Calculated properties

compound; space group; case; theory; remark; result
Sc2ZrZn; P4/mmm; neutral Zr-on-Zn antisite, 32-atom cell; r2SCAN+SOC; -; mean density of states in a window of roughly ±0.4 eV centred on E_F 1.156 states/eV per atom
La6NiSn2; P31m; -; HSE06; doubtful: the cell's symmetry or starting geometry may have kept it from a lower structure; mean density of states in a window of roughly ±0.4 eV centred on E_F 0.919 states/eV per atom
monoclinic SnGe5 (tin germanide); P21/m; Si dopant on a Sn site (Si_Sn), 1 in 8; PBEsol; -; mean density of states in a window of roughly ±0.4 eV centred on E_F 0.076 states/eV per atom
ScV3B8; P6/mmm; neutral B vacancy (site 2 of 2), 48-atom cell; vdW-DF3-opt1; -; mean density of states in a window of roughly ±0.4 eV centred on E_F 0.297 states/eV per atom
tetragonal V-Ir-Zn compound V2Ir3Zn; P4/mmm; neutral Zn on the vanadium site (Zn_V), 24-atom cell; r2SCAN+SOC; -; mean density of states in a window of roughly ±0.4 eV centred on E_F 0.704 states/eV per atom
trigonal HfNbTe4 (hafnium niobium telluride); P-3m1; neutral Hf on the Nb site (Hf_Nb), 24-atom cell; rVV10; -; mean density of states in a window of roughly ±0.4 eV centred on E_F 0.493 states/eV per atom
L12 InNi3; -; -; BEEF-vdW; -; "mean density of states in a window of roughly ±0.4 eV centred on E_F 1.078 states/eV per atom; spin polarization P close to the Fermi level -30.27 %; largest local magnetic moment (spin contribution) 0.246 μB"
monoclinic Ba-Au-Sn compound Ba3Au9Sn2; C2/m; -; r²SCAN; -; mean density of states in a window of roughly ±0.4 eV centred on E_F 0.321 states/eV per atom
orthorhombic Rh2Sb (rhodium antimonide); Pnma; neutral Sb on the Rh site (Sb_Rh) (site 2 of 2), 24-atom cell; LDA; -; mean density of states in a window of roughly ±0.4 eV centred on E_F 0.550 states/eV per atom
orthorhombic Nb3HfO8 (niobium hafnium oxide); Pmmm; -; TPSS; -; mean density of states in a window of roughly ±0.4 eV centred on E_F 0.444 states/eV per atom
orthorhombic Co-Ni-Cu-Al compound CoNi3Cu2Al6; Amm2; -; PBEsol; -; mean density of states in a window of roughly ±0.4 eV centred on E_F 0.391 states/eV per atom
trigonal ordered In2.5Al0.5N2P; P3m1; -; r2SCAN+SOC; -; mean density of states in a window of roughly ±0.4 eV centred on E_F 0.081 states/eV per atom